Computed values

At the PBE0-D3(BJ)/SMD//B3LYP-D4 level, the aqueous cleavage of the In-O bond of [In(OH)3-OSi(OH)3]⁻ (a cluster model of a silicate of In) by H3PO4 (3 further explicit waters, etchant at 1 mol/L, a path on which the metal first binds the new group) (remark: this method missed its lab check; a structure keeps a stray imaginary mode; includes the metal's uptake of water; the metal may hold too few waters; forms with a further bridge, which can be much lower, were left out) shows a G(first intermediate) − G(separated reactants) at 25 °C (intermediate with the bond intact and a new non-water group on the metal) of -67.8 kJ mol⁻¹.
According to rev-vdW-DF2, IrCl₃ adsorbed on CO-precovered Ir(111) with 7.8 CO per nm² (periodic surface cell of 1.03 square nanometres) (remark: the layer rearranges into a higher form than its reference, and a lower one may exist) has a shortest Ir(adsorbate)–Ir(surface) bond length of 2.53 Å, a closest Cl(ads)–Ir(surf) contact of 2.47 Å and a maximum Ir-Cl bond length within the adsorbate of 2.35 Å.
According to r2SCAN, an extra Ru atom in amorphous MgAl2O4 (mean over cells' lowest sites) (remark: not checked against measurements; a learned potential made the glass) has a transition level ε(3+/4+) measured from the VBM of 0.21 eV, a transition level ε(2+/3+) measured from the VBM of 1.21 eV, a transition level ε(1+/2+) measured from the VBM of 2.04 eV, a transition level ε(0/1+) measured from the VBM of 2.42 eV and a transition level ε(1-/0) measured from the VBM of 3.64 eV.
According to rev-vdW-DF2, the band of the antisymmetric C-H stretch of CH3 bonded to N (the highest in wavenumber of 3 such; 3 modes per cell) at the reacting site after the step Hf-O-H* + SiH(NMe2)3 → Hf-O-SiH(NMe2)2* + HNMe2 (earlier: HfCl4 binds at O-H and loses Cl as HCl, then H2O replaces the grafted group's Cl with OH, releasing HCl (three times)) on hydroxylated α-cristobalite SiO₂(101) (single silanols, 4.9 OH/nm²) (slab model with a cell area of 1.6 nm²) (remark: the product may have lower forms) has an avg. bond length (stretching bonds) of 1.099 Å.
At the HSE06 on r²SCAN geometries level, GaAs (space group F-43m) doped with Hf to 1.4×10²¹ cm⁻³ (6.25% substitution of Ga) (neutral dopants arranged periodically, fixed undoped r2SCAN cell, without spin-orbit interaction) (remark: not checked against measurements) shows a mean energy of the third-lowest majority-spin Hf d conduction-band level relative to the VBM of 2.27 eV, a bottom of the third-lowest majority-spin Hf d level in the conduction band (above the valence band edge) of 2.27 eV, a top of the third-lowest majority-spin Hf d level in the conduction band (above the valence band edge) of 2.27 eV, a third-lowest majority-spin Hf-d level occupancy in the conduction band of 0.0 % and a share on Hf of the third-lowest majority-spin Hf d level in the conduction band of 39 %.
According to HSE06 band edges on the r²SCAN+rVV10 line-up, an MFM capacitor at 0 V (ferroelectric: tetragonal P4mm BaTiO₃ (001), both electrodes: Pt (001)) (BaO-terminated film, 17 cation planes, fcc Pt electrodes clamped to the film lattice, abrupt monodomain model, top interface with a full layer of Ca on the outermost cation sites, polarization pointing into the bottom interface) (remark: this method missed its lab check) has a Φn (P pointing away from the interface) of 1.30 eV, an electron barrier height for polarization directed toward the interface of 1.52 eV, a hole Schottky barrier height with polarization pointing away from the interface of 2.04 eV and a hole barrier height for polarization directed toward the interface of 1.82 eV.
According to r2SCAN, the 48 Ga atoms in amorphous Ga-Zn-O with Ga:Zn = 2:1 (no defects, quench #7) (remark: not checked against measurements; a learned potential made the glass) has an initial-state σ(ΔEB) of Ga 1s across atoms of 0.30 eV, a minimum minus mean Ga 1s binding energy in the initial-state approximation of -0.51 eV and a highest Ga 1s binding energy shift from the atoms' average in the initial-state approximation of 0.69 eV.
According to r2SCAN, PtAl2 (Fm-3m) (fluorite-type structure, under a constant hydrostatic pressure of 8 GPa, in tension along [100], other stresses relaxed, stress and strain counted from the hydrostatic state) (remark: past the first instability in r2SCAN) has a volume change at 25% tensile strain of 4.0 %, a volume change at 27.5% tensile strain of 4.6 %, a volume change at 30% tensile strain of 5.3 %, a volume change at 32.5% tensile strain of 6.1 %, a volume change at 35% tensile strain of 7.2 % and a volume change at 37.5% tensile strain of 8.0 %.
According to rev-vdW-DF2, the Ni(CH₂CHCH₂)₂ adsorbate on the Si termination of NiSi₂(111) with an existing CH₃ adlayer (5.2 CH₃ nm⁻²) (periodic surface cell of 1.15 square nanometres) (remark: this method missed its lab check on clean surfaces) has an adsorption energy ΔE_ads (exothermic negative) of -1.62 eV and a coverage-induced change in adsorption energy from the clean surface (positive if weaker) of 1.27 eV.
At the r²SCAN+rVV10 level, the reaction B(C2H5)3(g) + NH2* → NH(B(C2H5)2)* + C2H6(g) (exchange with a surface group; the two bonds swap partners) at a surface Al atom on AlN(0001) otherwise covered with H (H on three top atoms in four, a neighbouring Al bears H, 1.00 nm² cell) (remark: the surface rearranged as it relaxed) shows a TS bond length of the new B-N bond of 1.60 Å, a TS bond length of the new C-H bond of 1.38 Å, a TS bond length of the scissile B-C bond of 1.86 Å, a TS bond length of the scissile N-H bond of 1.35 Å and a lower limit for the imaginary reaction-coordinate frequency of the activated complex of 1353 cm⁻¹.
According to HSE06-D3(BJ)//r²SCAN+rVV10, the etch step (*Ge)(*Si)(*SiH)GeF + HF(g) → (*Si)(*SiH)GeF2 + *GeH (HF breaking the Ge-Ge back bond) on H-terminated Si₀.₅Ge₀.₅(100)-(2×1) with one H per dimer atom (reacting Ge with initial Ge–F 1.77 Å, Ge–Si 2.40 and 2.47 Å and Ge–Ge 2.44 Å, 2.44 Å bond cleaved, 1.22 nm² supercell) (remark: not checked against measurements; one random arrangement of the alloy) has an E_ads of the reactant (negative if bound) of -0.48 eV and an energy of the product state with respect to the non-interacting reactants of 0.31 eV.
At the r²SCAN on r²SCAN+rVV10 geometries level, the reaction Ga-O + H2O → Ga-OH + H-O of one molecule with one Ga-O bond in amorphous InGaZnO4 (at one 1.91 Å bond picked for a low transition state, with the attacked Ga bonded to 5 O, and the leaving O to 2 Ga and 1 In at angles of 104° and 105° to the bond) (remark: the same calculation in r2SCAN+rVV10 missed its lab check on reaction energies; a learned potential made the glass; other bonds change too; the search is unsure in glasses with a metal) shows a product-state energy with the free molecule plus empty glass as the zero of energy (negative = more stable) of -0.39 eV.
According to r2SCAN, (111) cleavage of gallium oxide (C2/m, #12) (isostructural with β-Ga2O3, a > c > b, 104° between a and c, split at a 1.16 Å gap between atomic planes, exposing oxygen on each side) has an unrelaxed separation energy at an opening displacement of 1.4 Å of 3.302 J/m2, an unrelaxed separation energy at an opening displacement of 1.9 Å of 3.727 J/m2, an unrelaxed separation energy at an opening displacement of 2.6 Å of 3.969 J/m2, an unrelaxed separation energy at an opening displacement of 3.6 Å of 4.065 J/m2 and a rigid separation energy in the large-separation limit of 4.093 J/m2.
At the HSE06 level, the Sc_Hf-W_Hf associate in baddeleyite-type hafnium oxide (charge +2, spin 1/2, about C1 symmetry, nucleus: O with 3 Hf at 2.03 to 2.16 Å, 2.75 Å from the atom with the most spin) shows an isotropic hyperfine interaction with the oxygen-17 nucleus of -9.26 MHz, a ¹⁷O anisotropic hfi parameter (A∥ − a)/2 of -10.0 MHz, a CQ(¹⁷O) of -1.29 MHz, an electric field gradient asymmetry parameter of 0.53, a Voronoi atomic spin population ρ of 0.057 electrons and a site-projected net spin of s character (PAW sphere) of 0.002 electrons.
At the r2SCAN level, a Zn atom (bonded to 4 O; to 5 O without the defect; 1.99 Å from the defect) at an O vacancy (charge +2; the missing O was bonded to 2 Ga and 1 Zn; nearest metals Zn at 2.0 Å, Ga at 2.3 Å, Ga at 2.6 Å, In at 3.0 Å and Ga at 3.7 Å) in a-InGaZnO (In:Ga:Zn = 1:4:1) (remark: not checked against measurements; a learned potential made the glass; includes a lasting rearrangement of the glass; without the cell's charged background, about 0.2 eV higher per unit of positive charge; with the core hole its sign may differ) shows an initial-state chemical shift of the Zn 1s binding energy from its mean in the defect-free film of -0.05 eV and an initial-state zinc 1s core-electron binding energy minus that of the same atom without the defect of -0.12 eV.
According to DD-PBE0 on HSE06 geometries, interstitial Rh in wurtzite GaN (P63mc) (charge +1, spin 1, about C3v symmetry, nucleus: Ga with 4 N at 1.94 to 1.96 Å, 3.95 Å from the atom with the most spin, mean of 3 alike) (remark: the isotropic part lacks core polarization) has a ⁶⁹Ga isotropic hyperfine coupling of 23.4 MHz and an axial hyperfine coupling constant b of ⁶⁹Ga (with A∥ = a + 2b) of 2.36 MHz.
According to RPBE//rev-vdW-DF2, CH₂CH₂I(ads) → C₂H₄(ads) + I(ads) on the Pt(111) surface has an activation barrier relative to the adsorbed reactant of 0.06 eV.
At the G0W0@ωB97X-D3(BJ)//ωB97X-D3(BJ) level, gaseous TeMe(NEt2) (name: (diethylamido)(methyl)tellurium) shows a binding energy of occupied level 1 counted down from the HOMO, degenerate levels counted once of 7.7 eV.
At the r2SCAN level, the recoil ejection of W from the surface of pristine W(110) after an uptake of 10.6 O atoms nm⁻² (outward normal kick, W site with 10 W-W and 3 W-O bonds to the surface, 1.16 Å down from the uppermost atom, 0.85 nm² surface cell at 0 K) (remark: this method missed its lab check on differences between elements' cohesive energies; the free atom's calculated spin isn't the real one's) shows a neutral W removal energy at frozen geometry of 12.62 eV.
At the HSE06 level, a C vacancy with added 4 H near the interface of nitrided SiO2 on the polar faces of 4H-SiC (3.8 Å deep on the 4H-SiC side of interface 1, nitrided SiO₂/Si-face 4H-SiC(0001)) (remark: one site in one model; this method missed its lab check) shows an isotropic part of the 29Si hyperfine tensor at the atom with the largest spin, charge state +1 of -53.7 MHz.
At the RPBE level, the fcc Rh Σ9 (221)[11̄0] symmetrical tilt grain boundary containing Mn (boundary loaded with 1.15 solute atoms per nm²) (remark: the same calculation in r2SCAN missed its lab check) shows a segregation energy at the most stable site, relative to the most stable site in bulk Rh (negative = bound) of -0.08 eV.
According to transition-state theory on RPBE//r²SCAN+rVV10, the reaction Bi(CH3)3(g) → Bi(CH3)2* + CH3* (dissociative adsorption; Bi(CH3)2 goes to the Sb atom and CH3 to the Ga atom) at two bonded surface atoms (bare Ga and bare Sb) on clean GaSb (110) (1.58 nm² simulation cell) (remark: r2SCAN+rVV10 missed its lab check on barriers; a higher saddle may lie on the way) has a decadic logarithm of the rate per available site in 1/s, from the gas phase over the barrier, at 1 Torr and 400 °C of -9.2, a decadic logarithm of the rate per available site in 1/s, from the gas phase over the barrier, at 1 Torr and 550 °C of -7.2 and a decadic logarithm of the rate per available site in 1/s, from the gas phase over the barrier, at 1 Torr and 700 °C of -5.8.
At the r2SCAN level, Mg migration by the vacancy mechanism in Nb4N3 (I4/mmm) (on Nb's site, paired with a vacancy of Nb, rich limits set by the pure elements or spontaneous vacancies, ignoring other compounds) (remark: this method missed its lab check; diffusion in real samples may be far faster) shows a diffusion activation energy at the equilibrium vacancy concentration under Nb-rich conditions of 5.13 eV and a diffusion activation energy at the equilibrium vacancy concentration under N-rich conditions of 3.50 eV.
According to r2SCAN, Hᵢ in cubic yttrium oxide (total spin moment of 1 μB in the 0 charge state and 0 μB in the -1 charge state, with a metastable structure in the 0 charge state) (remark: one charge is never the lowest (negative U); from an extrapolated curve; such barriers missed their lab check, and real ones can be far lower) has an activation barrier for capture of an electron at charge 0, Marcus model of 1.10 eV.
According to r2SCAN, an In atom (bonded to 5 O; 3.98 Å from the defect) at an O vacancy holding one H (charge +1; as H on metal; the missing O was bonded to 3 In and 1 Zn; nearest metals Zn at 2.0 Å, In at 2.1 Å, In at 2.2 Å, In at 2.8 Å and In at 3.5 Å) in amorphous In-Zn oxide (In:Zn = 2:1) (remark: not checked against measurements; a learned potential made the glass; without the cell's charged background, about 0.2 eV higher per unit of positive charge; with the core hole its sign may differ) has an initial-state chemical shift of the In 1s binding energy from its mean in the defect-free film of 0.22 eV and an initial-state indium 1s core-electron binding energy minus that of the same atom without the defect of 0.30 eV.
At the HSE06 on r²SCAN geometries level, an O atom (of a hydroxyl; neighbours Ga at 2.07 Å (which has 5 O), In at 2.12 Å (4 O); H at 0.979 Å; 0.98 Å from the defect) at interstitial H (charge +1; as a hydroxyl; nearest metals Ga at 2.5 Å, In at 2.6 Å, In at 2.7 Å, Ga at 2.9 Å and Zn at 3.0 Å) in a-InGaZnO (In:Ga:Zn = 1:1:2) (remark: such values missed their lab check; a learned potential made the glass; the sign means little, as η is near 1) shows a ¹⁷O QCC (C_Q) of -5.85 MHz and a quadrupolar asymmetry parameter ηQ of 0.95.
According to r²SCAN with semicore states, an O atom (bonded to 3 In at 2.10 to 2.19 Å) in amorphous In-Zn-O with In:Zn = 1:2 (no defects, quench #6) (remark: such values missed their lab check; a learned potential made the glass) has a ¹⁷O QCC (C_Q) of 3.50 MHz.
At the HISS level, Sb_Hf in HZO (Pc, #7) (net spin moment: 0 μB for charge +1, 1 μB for charge 0) (remark: one charge is never the lowest (negative U); such barriers missed their lab check, and real ones can be far lower) shows an activation barrier for capture of an electron at charge +1, Marcus model of 0.02 eV.
According to HISS, near-interface Ga_Hf in an a-HfO₂/a-InGa₃Zn₂O₈ stack (at a depth of 1.9 Å in amorphous HfO₂ from interface 1, 6-fold coordinated by O) (remark: one site in one model; involves a charge at which the stack's own anions bond to each other; not converged with the cell's size; the same calculation in HSE06 missed its lab check) has a U_eff (q = 0) of -0.94 eV.
According to r²SCAN+rVV10, an F atom (bonded to C, and to Ta of the surface) of intact adsorbed hexafluorobutadiene on distorted cubic TaN(100) without adsorbates (adsorbed at an areal density of 0.65/nm²) (remark: the thin slab distorts; the surface is metastable, as it has a lower form; at best metastable, as a reacted form is lower) has a fluorine–carbon bond length of 1.47 Å, a F(adsorbate)-Ta(surface) bond distance of 2.45 Å and a height relative to the topmost heavy atom of the surface before adsorption of 1.5 Å.
According to PBEsol, the band of the Mo-Cl stretch of Cl bonded to Mo (mixed with the skeletal bend at Mo bonded to Cl, two O and S; one mode per cell) at the reacting site after the step S-H* + MoO2Cl2 → S-MoO2Cl* + HCl on zinc-blende ZnS(110), with one H2S for each top Zn, a third of them split into SH and H (1.2 nm² cell) (remark: the product may have lower forms) has an avg. bond length (stretching bonds) of 2.253 Å.
At the LAK on r²SCAN geometries level, P-4m2 InAlP₂ with 6.8×10²⁰ C atoms/cm³ occupying 6.25% of the Al positions (chemically ordered alloy, neutral supercell dopants, host r2SCAN lattice constants, m site symmetry, SOC neglected) (remark: not checked against measurements; another form is close in energy, and other methods may prefer it) shows a fraction of the conduction band edge state on carbon of 1.9 % and an exchange splitting of the conduction band minimum (minority minus majority spin) of 0.022 eV.